Calculated properties

CHCHCHC adsorbed on Rh(111) precovered with 4.0 N per nm² (1.01 nm² cell) was studied in rev-vdW-DF2 (remark: the layer rearranges into a higher form than its reference, and a lower one may exist), where its shortest C–Rh bond length between adsorbate and surface equals 1.93 Å, its longest carbon-carbon bond length in the adsorbate equals 1.45 Å and its length of the longest C-H bond within the adsorbed species equals 1.12 Å.